* β-Si3N4(0001) with 6.0 F and 6.0 NH per nm², etch step (*N)SiF3 + CH3F(g) → *N(CH3) + SiF4(g) (CH3F breaking the last Si-N back bond; once the site has reacted with 2 HF), 1.50 nm² cell: r²SCAN+rVV10 μ<sub>⊥</sub>(TS) − μ<sub>⊥</sub>(initial surface) per cell, positive toward the vacuum 0.13 e Å, outward dipole difference per cell, μ<sub>final</sub> − μ<sub>initial</sub>, between the surfaces after and before the step, with any gaseous product desorbed 0.34 e Å
* amorphous SiO2 with 4.1 F per nm², etch step (*O)3SiF + CH3F(g) → (*O)2SiF2 + *OCH3 (CH3F breaking the Si-O back bond), at the Si that starts bonded to F at 1.56, O at 1.61, O at 1.62 and O at 1.64 Å, whose 1.61 Å bond breaks, 1.45 nm² cell: r²SCAN+rVV10 (remark: one patch of a glass that a learned potential made; one site of one small amorphous model; other bonds change too; the surface is metastable, as it has a lower form) outward dipole moment of the cell with the products adsorbed, relative to the unreacted surface 0.14 e Å
* hydrogen-passivated Si<sub>0.5</sub>Ge<sub>0.5</sub>(100)-2×1 surface with a single H bonded to every dimer atom, etch step (*Ge)(*Si)Si(OH)2 + H2O(g) + H2O(g) → (*Si)Si(OH)3 + *GeH + H2O(g) (H2O breaking the Si-Ge back bond, with a second H2O as the proton's relay; once the site has reacted with 1 H2O), at the Si whose 2.40 Å bond ruptures, initially bound to O at 1.64 and 1.65 Å, Si at 2.36 Å and Ge at 2.40 Å, lateral cell area 1.22 nm²: r²SCAN+rVV10 (remark: one random arrangement of the alloy) μ<sub>⊥</sub>(TS) − μ<sub>⊥</sub>(initial surface) per cell, positive toward the vacuum 0.26 e Å, Hirshfeld atomic charge q(Ge) of the reacting atom at the TS -0.09 e, Hirshfeld atomic charge q(Si) of the reacting atom at the TS 0.40 e, outward dipole difference per cell, μ<sub>final</sub> − μ<sub>initial</sub>, between the surfaces after and before the step, with any gaseous product desorbed -0.11 e Å
* Ge(100)-(2×1), with one OH and one H on each dimer, and every OH on the same side of the row, etch step (*Ge)2(*GeH)Ge(OH) + HBr(g) → (*Ge)2GeBr(OH) + *GeH2 (HBr breaking the Ge-Ge dimer bond), at the Ge that starts bonded to O at 1.80, Ge at 2.44, Ge at 2.45 and Ge at 2.51 Å, whose 2.51 Å bond breaks, 1.28 nm² cell: r²SCAN+rVV10 μ<sub>⊥</sub>(TS) − μ<sub>⊥</sub>(initial surface) per cell, positive toward the vacuum -0.48 e Å, Hirshfeld atomic charge q(Br) of the reacting atom at the TS -0.21 e, Hirshfeld atomic charge q(H) of the reacting atom at the TS -0.04 e, outward dipole moment of the cell with the products adsorbed, relative to the unreacted surface -0.06 e Å
* dimerized Si(100)-(2×1) with one terminal Si-F bond per dimer atom, etch step (*Si)2(*SiF)SiF → the surface without it + SiF2(g) (SiF2 leaving, with its neighbour's F; biaxially strained by +2%), cell area 1.23 nm²: r²SCAN+rVV10 (remark: for the first to leave a perfect terrace) outward dipole difference per cell, μ<sub>final</sub> − μ<sub>initial</sub>, between the surfaces after and before the step, with any gaseous product desorbed 0.18 e Å
* AlN(10-10), otherwise clean, reaction OH* + H* → O* + H2(g) (elimination from an adsorbed fragment; the group's H leaves with the other site's H, and its O atom bonds to that site) at two bonded surface atoms (Al-OH and N-H), cell area 1.23 nm²: r²SCAN+rVV10 μ<sub>after</sub> − μ<sub>before</sub> for the surface in this step (per cell, outward component, without any gaseous product) -0.07 e Å
* hydroxylated α-Al2O3(0001), with 15.3 bridging OH per nm², reaction O-H* + GeF4 → O-GeF3* + HF (first ligand exchange), 1.37 nm² cell: r²SCAN+rVV10 μ<sub>after</sub> − μ<sub>before</sub> for the surface in this step (per cell, outward component, without any gaseous product) -0.65 e Å